First-principles data

compound & space group & functional & remark & highest optical phonon frequency at Γ [cm⁻¹] \\
\hline
MgHf₂O₅ (magnesium hafnium oxide) & Cmcm, #63 & PBEsol & without LO-TO splitting & 741 \\
CsReN₂F₂ & C2/c, #15 & PET-MAD-S 1.6 (machine-learned potential) & without LO-TO splitting & 1071 \\